First-principles data

PBE+D3 gives a 2D slab of SbInSe2Te (+1% biaxial strain in its plane) a lowest optical phonon at the zone centre (negative if imaginary) of 10.76 cm⁻¹. HSEsol gives a 2D slab of HfZrSeS3O2 (+1% biaxial strain in its plane) a computed smallest direct gap of 2.438 eV. MACE-MPA-0 (machine-learned potential) gives beta-Sn3N4 (P63/m) (-0.75% uniaxial strain along [11-20]) an energy relative to the unstrained cell of 0.331 meV/atom and a uniaxial stress, positive in tension of -0.839 GPa. GGA-PBE gives CO2 (P6_322, No. 182) (remark: doubtful: it includes the strain energy of another functional's geometry) an energy of formation of -0.65 eV/atom.